First-principles data

rev-vdW-DF2 run on Cl/Si(001)-(2×1), band of the Ge-Cl stretch of Cl bonded to Ge (one mode per cell) at the reacting site before the step SiCl2(g) + Cl* → SiCl3* (at a surface Ge atom next to Si), 2.4 nm² cell finished: avg. bond length (stretching bonds) = 2.183 Å
PBEsol run on α-cristobalite SiO2(101) with 4.9 single silanols per nm², band of the antisymmetric Si-O stretch of O bonded to two Si (one mode per cell) at the reacting site after the step O-H* + SiMe3Cl → O-SiMe2Cl* + CH4, 1.6 nm² cell (remark: the product may have lower forms) finished: avg. bond length (stretching bonds) = 1.629 Å
r2SCAN+rVV10 run on β-phase Si₃N₄ (0001) surface with areal densities of 6.0 NH₂/nm² and 6.0 NH/nm², band of the antisymmetric Mo-F stretch of F bonded to Mo (mixed with the motion of the slab's own bonds; the higher in wavenumber of 2 such; 2 modes per cell) at the reacting site after the step N-MoF5* + NH3 → N-MoF4(NH2)* + HF (earlier: MoF6 binds at N-H and loses F as HF; one surface proton had also moved), 1.5 nm² cell (remark: the product may have lower forms) finished: avg. bond length (stretching bonds) = 1.931 Å, Cartesian force constant of the bonded pair projected onto the bond axis = 14.3 eV/Å²
rev-vdW-DF2 run on OH-terminated amorphous HfO₂ (6.7 OH nm⁻²), band of the O-H stretch of hydrogen-bonded OH bonded to two Hf (the lower in wavenumber of 2 such; one mode per cell), 1.2 nm² cell (remark: one small patch, and a learned potential made the glass) finished: avg. bond length (stretching bonds) = 1.036 Å